Ruddlesden-Popper Sr3Fe2O6 by HSE → magnetic moment per atom 0.00 Bohr magnetons per atom
Ca1 Ge1 Mn2 N4 (space group Pc, no. 7) by r²SCAN → ρ 5.11 g/cm^3, signed distance to the hull of all other phases (positive above) 107 meV/atom, cohesion energy 4.54 eV atom⁻¹, DOS(E_F) 0.09 per eV per atom
Ti2MoFe6 (space group P-3m1), (0001) surface by r²SCAN → surface energy 2.49 J/m2
As5 Ga1 Sn3 (space group P3m1, no. 156) by r2SCAN+rVV10 → heat of formation -0.14 eV atom⁻¹
(213)-oriented B2 Co1 Fe4 Si1 surface (space group I4/mcm, no. 140) by r²SCAN → surface energy 2.29 J/m2
Li5 Nb1 O4 (space group P21/m, no. 11) by r²SCAN → average volume per atom 8.8 A^3/atom
Co2 Ge1 Zn1 (space group P-6m2, no. 187) by r²SCAN → ρ 8.60 g/cm^3, signed distance to the hull of all other phases (positive above) 202 meV/atom, cohesion energy 3.58 eV atom⁻¹, DOS(E_F) 0.49 per eV per atom
Au2 Ga2 O4 Si1 (space group P1, no. 1) by r²SCAN → average volume per atom 14.2 A^3/atom
Cu1 Ni1 Pd2 (space group I4/mmm, no. 139) by r²SCAN → magnetic moment per atom 0.34 Bohr magnetons per atom
Co3 Rh5 (space group P63/mmc, no. 194) by r²SCAN (remark: the magnetic order is undecided) → magnetic moment per atom 0.83 Bohr magnetons per atom
(111)-oriented MnP-type NiSi surface (space group Pnma, no. 62), non-spin-polarized by r²SCAN → surface energy 1.81 J/m2
Ga1 O6 V2 (space group Cm, no. 8) by r2SCAN+U (remark: the magnetic order is undecided) → magnetic moment per atom 0.11 Bohr magnetons per atom
Ba1 Cu2 O1 (space group P4/nmm, no. 129) by the learned potential PET-MAD, at its own relaxed structure and not DFT's → volume after relaxation with a machine learning potential 16.92 A^3/atom, ML-potential energy of formation for structures optimised with the same potential -1.282 eV atom⁻¹, ML-potential decomposition energy (negative if stable, all structures relaxed with the same potential) 114 meV/atom
Cu3AlP2 (space group Pmm2) by r2SCAN+rVV10 → heat of formation -0.27 eV atom⁻¹
Ca1 Ir1 O6 Pb2 (space group P21/c, no. 14) by r²SCAN → largest site-resolved magnetic moment 0.93 μ_B, spontaneous magnetization 0.00 T, Fermi-level spin polarization magnitude 0.00 %, energy of the lowest non-ferromagnetic order relative to the ferromagnetic state -134.1 meV per magnetic atom
(10-2)-oriented double perovskite LiNd2OsO6 surface by r²SCAN → surface energy 1.16 J/m2